Simulation summary

Mo(Se<sub>0.75</sub>S<sub>0.25</sub>)<sub>2</sub> in P6<sub>3</sub>/mmc, random solid solution by HSE -> calculated E<sub>gap</sub> 1.41 eV
chalcopyrite GaAlAs2 in I-42d, As on Ga's site by r2SCAN with HSE06 band edges (remark: further charges may be stable) -> (+/2+) thermodynamic transition level above the valence band edge 0.41 eV, (+/2+) thermodynamic transition level below the conduction band edge 1.67 eV, (0/+) thermodynamic transition level above the valence band edge 0.87 eV, (0/+) thermodynamic transition level below the conduction band edge 1.20 eV
monoclinic SrSnV<sub>2</sub>O<sub>8</sub> in C2/c, vanadium on the Sn site by r2SCAN with HSE06 band edges -> no-phonon line energy for electron trapping by the defect in charge state +1 2.54 eV, reorganization energy for electron capture by the q = +1 defect 0.67 eV, mean phonon energy E<sub>ph</sub> for capture of an electron by the +1 charge state 95 meV, lower bound on the Huang–Rhys factor S for electron capture in charge state +1 7.1, classical NMP barrier (e⁻ capture, initial charge state +1) 1.30 eV, peak emission energy E<sub>em</sub> for electron capture at charge +1 (if radiative) 1.87 eV
monoclinic Sc<sub>2</sub>GeTe<sub>4</sub> in C2/m, (100) face, top layer half a plane of Ge, then Te, from the bulk band edges by HSE -> electron affinity χ 4.14 eV
trigonal ordered Mg<sub>0.2</sub>Zn<sub>0.8</sub>O in P3m1, O-site vacancy (V<sub>O</sub>), Wyckoff position 1b at (1/3, 2/3, 0.82) by HSE (remark: further charges may be stable) -> (0/2+) thermodynamic transition level above the valence band edge 1.57 eV, (0/2+) thermodynamic transition level below the conduction band edge 1.15 eV
rhombohedral NaLuS<sub>2</sub> in R-3m, Lu-site vacancy (V<sub>Lu</sub>), at the defect's most favorable μ limit by r2SCAN with HSE06 band edges (remark: further charges may be stable) -> E<sub>f</sub>(q = +2, E<sub>F</sub> = E<sub>VBM</sub>) 1.84 eV, E<sub>f</sub>(q = +1, E<sub>F</sub> = E<sub>VBM</sub>) 1.98 eV, E<sub>f</sub>(q = 0, E<sub>F</sub> = E<sub>VBM</sub>) 3.74 eV, E<sub>f</sub>(q = -1, E<sub>F</sub> = E<sub>VBM</sub>) 4.13 eV, E<sub>f</sub>(q = -2, E<sub>F</sub> = E<sub>VBM</sub>) 5.18 eV, E<sub>f</sub>(q = -3, E<sub>F</sub> = E<sub>VBM</sub>) 6.63 eV
BiSb3Te6 in R-3m, V on Sb's site, in the growth that favours it most by r2SCAN+rVV10 with HSE06 band edges -> E<sub>f</sub>(q = +2, E<sub>F</sub> = E<sub>VBM</sub>) 1.67 eV, E<sub>f</sub>(q = +1, E<sub>F</sub> = E<sub>VBM</sub>) 1.10 eV, E<sub>f</sub>(q = 0, E<sub>F</sub> = E<sub>VBM</sub>) 0.79 eV, E<sub>f</sub>(q = -1, E<sub>F</sub> = E<sub>VBM</sub>) 0.79 eV
B11 TiAg in P4/nmm, (100) face, top layer half a plane of TiAg, then TiAg by r²SCAN -> E<sub>vac</sub> − E<sub>F</sub> 3.58 eV
zinc-blende GaAs in F-43m, Ga on As's site next to S on As's site by HSE -> complex binding energy (positive if bound) for Fermi level at the valence band maximum -0.03 eV, complex binding energy (positive if bound) for Fermi level in the middle of the gap 0.57 eV, complex binding energy (positive if bound) for Fermi level at the conduction band minimum 0.61 eV, complex binding energy (positive if bound) for neutral defects 1.30 eV
tetragonal ordered BeSn<sub>0.5</sub>Ge<sub>0.5</sub>P<sub>2</sub> in I-4 by r2SCAN with HSE06 band edges -> p-type limit of E<sub>F</sub> − E<sub>V</sub> -0.13 eV, E<sub>C</sub> − E<sub>F</sub> at the n-type dopability limit 0.08 eV
monoclinic Ag<sub>3</sub>P<sub>11</sub> in Cm, H at an interstitial site (H<sub>i</sub>) by HSE -> (−/+) thermodynamic transition level above the valence band edge 0.76 eV, (−/+) thermodynamic transition level below the conduction band edge 0.68 eV
C18H20Cu2I2N2O4S2 in P-1, (01-2) surface, ending in H over H, O, C, H, H, HI, CH, H, C2OH and CNS by r2SCAN+rVV10 -> calculated surface bandgap E<sub>g</sub> 0.19 eV
tetragonal CO<sub>2</sub> in P4<sub>2</sub>/mnm, (101) face, top layer O, then C, from the bulk band edges by r2SCAN+rVV10 -> electron affinity χ 1.82 eV
tetragonal ThCl<sub>4</sub> in I4<sub>1</sub>/amd, Th interstitial (Th<sub>i</sub>) by DD-RSH-CAM (remark: further charges may be stable; From another starting structure this defect rearranged the whole cell, so a lower form exists, its energies are upper limits, and its levels may be wrong) -> (3+/4+) thermodynamic transition level above the valence band edge 3.26 eV, (3+/4+) thermodynamic transition level below the conduction band edge 3.51 eV, (2+/3+) thermodynamic transition level above the valence band edge 3.75 eV, (2+/3+) thermodynamic transition level below the conduction band edge 3.02 eV, (+/2+) thermodynamic transition level above the valence band edge 5.16 eV, (+/2+) thermodynamic transition level below the conduction band edge 1.61 eV
tetragonal CaCu<sub>2</sub>Ge<sub>2</sub> in I4/mmm, (101) face, top layer half a plane of Ca, then Cu by r²SCAN -> out-of-plane displacement of outer calcium atoms (positive away from the slab centre) -0.32 angstrom
rhombohedral LaAlO3 in R-3c, Si on Al's site next to interstitial H by HSE -> spin magnetic moment in the 0 charge state 0 μB
rhombohedral Sb in R-3m, single barium impurity atom by r2SCAN+rVV10 (remark: it replaces Sb) -> enthalpy of dissolution of the solute from its elemental form -1.11 eV, E<sub>sol</sub> at the solubility limit 1.67 eV, volume change ΔV 11.9 Å³ per solute atom
orthorhombic ordered Cd<sub>0.5</sub>Zn<sub>0.5</sub>Se in Pmn2<sub>1</sub>, In dopant on a Cd site (In<sub>Cd</sub>), at the defect's most favorable μ limit by r2SCAN+rVV10 with HSE06 band edges -> defect formation energy E^f for a mid-gap Fermi level -0.20 eV
W2CoB2 in Immm by r²SCAN -> NN B–B separation 1.88 angstrom, shortest Co–B bond length 2.07 angstrom, shortest W–B bond length 2.33 angstrom
monoclinic Sn<sub>3</sub>F<sub>8</sub> in P2<sub>1</sub>/c, O dopant on a F site (O<sub>F</sub>), 4e site (0.31, 0.04, 0.14) by r2SCAN+rVV10 with HSE06 band edges -> no. of unpaired e⁻ (charge +1) 0.00, no. of unpaired e⁻ (charge 0) 1, no. of unpaired e⁻ (charge -1) 0.00
hexagonal GdCuGe in P6<sub>3</sub>/mmc, (10-12) face, top layer CuGe, then 2 Gd by r²SCAN -> E<sub>vac</sub> − E<sub>F</sub> 3.93 eV
tetragonal SrMnSbF in P4/nmm, (101) face, top layer Sb, then MnF by r²SCAN -> out-of-plane displacement of outer antimony atoms (positive away from the slab centre) 0.12 angstrom
bixbyite In2O3 in Ia-3, C on O's site next to Sn on In's site by PBE0 -> metastable (+/2+) thermodynamic transition level above the valence band edge 2.72 eV, metastable (0/+) thermodynamic transition level above the valence band edge 2.69 eV
trirutile ZnTa<sub>2</sub>O<sub>6</sub>, Co dopant on a Zn site (Co<sub>Zn</sub>) by HSE -> (+/2+) thermodynamic transition level above the valence band edge 0.19 eV, (+/2+) thermodynamic transition level below the conduction band edge 4.28 eV, (0/+) thermodynamic transition level above the valence band edge 1.12 eV, (0/+) thermodynamic transition level below the conduction band edge 3.35 eV, (−/0) thermodynamic transition level above the valence band edge 4.44 eV, (−/0) thermodynamic transition level below the conduction band edge 0.03 eV